DFT results

According to DFT-PBEsol, rhombohedral Co-Cu-Al compound Co2Cu5Al (R-3m, no. 166) (uniaxial [0001] strain of +1.5%, laterally clamped) has a mean distance to the nearest neighbour of 2.531 Å, a shortest distance from Cu to its first shell of neighbours of 2.523 Å and a longest distance from Cu to its first shell of neighbours of 2.607 Å.
At the DFT-HSE06 level, Be2Zn5S7 (R3m) shows a volume of 18.3 Å³/atom.
At the HSE06+D3 level, orthorhombic CS2 (Cmce, no. 64) shows a mean electron effective mass of 1.39 m_e.
At the DFT-r2SCAN level, Fe6C3N2 (R-3m) (at 6 GPa) shows a lattice constant a of 3.157 Å, a lattice constant c of 33.80 Å, a density of 6.815 g/cm³, a mean distance to the nearest neighbour of 1.820 Å, a shortest distance from C to its first shell of neighbours of 1.823 Å and a longest distance from C to its first shell of neighbours of 1.988 Å.
At the DFT-HSE06 level, trigonal VTi2Si3C6 (P3m1, no. 156) (remark: doubtful: it includes the strain energy of another functional's geometry) shows a formation energy of -0.09 eV/atom.
At the DFT-HSE06 level, tetragonal K2SeCl2Br4 (I4/m, no. 87) shows a volume of 31.6 Å³/atom.
At the DFT-r2SCAN level, orthorhombic Ca-Rh-Ga compound Ca4RhGa3 (Pmm2, no. 25) shows a lattice constant a of 4.274 Å, a lattice constant b of 4.286 Å, a lattice constant c of 11.04 Å, a density of 3.880 g/cm³, a mean distance to the nearest neighbour of 2.810 Å and a shortest distance from Ca to its first shell of neighbours of 2.985 Å.
At the DFT-r2SCAN level, trigonal tungsten cobalt platinum silicide W2CoPt2Si4 (P3m1, no. 156) (with the lattice vectors of W2CoNi2Si4) shows a density of states within about 0.2 eV of the Fermi level of 0.368 states/eV per atom.
At the DFT-HSE06 level, Ta2Se3 (P21/m) shows a density of states within about 0.2 eV of the Fermi level of 0.296 states/eV per atom.
At the DFT-r2SCAN level, rhombohedral Co-Al compound Co6Al (R-3, no. 148) (1.5 GPa) shows a volume of 11.2 Å³/atom.
According to DFT-r2SCAN, monoclinic zirconium tantalum silicide Zr7TaSi8 (Cm, no. 8) has a mean distance from the Ta site to its 7 nearest neighbours of 2.735 Å.
According to rVV10, triclinic C10H6Cl2N2S2 (P-1, no. 2) (1 GPa) has a lowest optical phonon at the zone centre (negative if imaginary) of 61.72 cm⁻¹.
According to r2SCAN+SOC, hexagonal NbB2 has a density of states within about 0.2 eV of the Fermi level of 0.330 states/eV per atom.
At the mTASK level, monoclinic Fe-Pt-Pd compound Fe2Pt3Pd7 (C2/m, no. 12) (+1.8% shear, axes [010] and [100]) shows a density of states within about 0.4 eV of the Fermi level of 0.719 states/eV per atom, a spin polarisation near the Fermi level of -28.43 % and a largest spin moment on one atom of 3.717 μB.
According to HISS, monoclinic Zr-Ta-W compound ZrTa2W8 (C2/m, no. 12) has a calculated band gap of 0.00 eV.
At the r2SCAN+D3(BJ) level, trigonal Ga7AlTe2Se6 (P3m1, no. 156) ([1-100] axis strained uniaxially by -2%) shows a mean electron effective mass of 0.42 m_e.
At the r2SCAN+SOC level, monoclinic molybdenum arsenide Mo2As3 (C2/m, no. 12) ((001) in-plane biaxial strain of +0.8%) shows a density of states within about 0.2 eV of the Fermi level of 0.384 states/eV per atom.
According to DFT (LDA), monoclinic C10H4Br2N4S4 (P2_1/c, no. 14) has a calculated band gap of 1.27 eV.
At the DFT-r2SCAN level, monoclinic magnesium copper fluoride MgCuF6 (C2/m, no. 12) (remark: doubtful: it includes the strain energy of another functional's geometry) shows a formation energy of -2.04 eV/atom.
According to DFT (LDA), tetragonal sodium manganese tin sulfide Na2MnSnS4 (I-4, no. 82) has a largest spin moment on one atom of 3.864 μB.
According to DFT-HSE06, hexagonal tin selenide Sn2Se (P6_3/mmc, no. 194) has a bulk modulus of 48 GPa.
According to DFT-PBEsol, Nb2Co3Al (P4/mmm) has a density of states within about 0.2 eV of the Fermi level of 0.889 states/eV per atom.
At the DFT (LDA) level, orthorhombic Co-Pb compound Co5Pb (Cmmm, no. 65) shows a formation energy of 0.25 eV/atom.
At the r2SCAN+D3(BJ) level, trigonal yttrium indium iodide YInI (P-3m1, no. 164) shows a formation energy of -1.18 eV/atom.